DFT results

HfCu₅Au₄ (C2/m, monoclinic) by r²SCAN -> ρ 14.38 g cm⁻³, average distance from each atom to its closest neighbor 2.698 angstrom, lattice parameter a 8.439 angstrom, unit cell dimension b 3.943 angstrom, c-axis lattice parameter 8.934 angstrom, β (conventional cell) 94.11 degrees
5H-BaCrO₃ by r²SCAN (remark: not the ground state) -> ρ 6.273 g cm⁻³, average distance from each atom to its closest neighbor 2.089 angstrom, lattice parameter a 5.621 angstrom, c-axis lattice parameter 11.48 angstrom, average nearest-neighbor distance at the 6-coordinate Cr site 1.936 angstrom
Li₃AuZn (C2/c, monoclinic) by r²SCAN -> ρ 6.296 g cm⁻³, average distance from each atom to its closest neighbor 2.677 angstrom, lattice parameter a 4.830 angstrom, unit cell dimension b 13.88 angstrom, c-axis lattice parameter 4.833 angstrom, β (conventional cell) 112.7 degrees
Pb₂SnZn₂Se₅ (I4mm, tetragonal) by r²SCAN -> ρ 6.852 g cm⁻³, average distance from each atom to its closest neighbor 2.639 angstrom, lattice parameter a 4.207 angstrom, c-axis lattice parameter 28.99 angstrom, average nearest-neighbor distance at the 6-coordinate Zn site 2.852 angstrom
BaAg₂TiTeS₂Se (P1, triclinic) by PBEsol -> ρ 5.377 g cm⁻³, average distance from each atom to its closest neighbor 2.521 angstrom, lattice parameter a 6.341 angstrom, unit cell dimension b 6.402 angstrom, c-axis lattice parameter 6.568 angstrom, average nearest-neighbor distance at the 4-coordinate Ti site 2.396 angstrom
La₃Cu₄Ge₄ (I4̄3m, cubic) by PBEsol -> ρ 7.408 g cm⁻³, average distance from each atom to its closest neighbor 2.580 angstrom, lattice parameter a 7.554 angstrom, average nearest-neighbor distance at the 4-coordinate Ge site 2.470 angstrom
CoCr₂SnO₆ (R3, rhombohedral) by r²SCAN -> ρ 5.993 g cm⁻³, average distance from each atom to its closest neighbor 1.987 angstrom, lattice parameter a 5.136 angstrom, c-axis lattice parameter 13.74 angstrom, average nearest-neighbor distance at the 6-coordinate Co site 2.112 angstrom
InAlP2 (P3m1) by HSE06 -> ρ 3.690 g cm⁻³, average distance from each atom to its closest neighbor 2.414 angstrom, lattice parameter a 4.006 angstrom, c-axis lattice parameter 6.597 angstrom, average nearest-neighbor distance at the 4-coordinate P site 2.462 angstrom
Cd₂Sn₂SeS₃ (I4/mmm, tetragonal) by r²SCAN -> ρ 5.754 g cm⁻³, average distance from each atom to its closest neighbor 2.796 angstrom, lattice parameter a 5.715 angstrom, c-axis lattice parameter 11.26 angstrom, average nearest-neighbor distance at the 6-coordinate Cd site 2.844 angstrom
Mg₅ZnSTe₅ (P3m1, trigonal) by r²SCAN -> ρ 3.836 g cm⁻³, average distance from each atom to its closest neighbor 2.669 angstrom, lattice parameter a 4.434 angstrom, c-axis lattice parameter 21.79 angstrom, average nearest-neighbor distance at the 4-coordinate Mg site 2.729 angstrom
MnNi₆In (P4/mmm, tetragonal) by PBEsol -> ρ 9.321 g cm⁻³, average distance from each atom to its closest neighbor 2.483 angstrom, lattice parameter a 5.120 angstrom, c-axis lattice parameter 3.548 angstrom, average nearest-neighbor distance at the 12-coordinate In site 2.584 angstrom
Hf6C3N (C2) by r²SCAN -> ρ 12.66 g cm⁻³, average distance from each atom to its closest neighbor 2.245 angstrom, lattice parameter a 5.618 angstrom, unit cell dimension b 9.834 angstrom, c-axis lattice parameter 5.616 angstrom, β (conventional cell) 108.6 degrees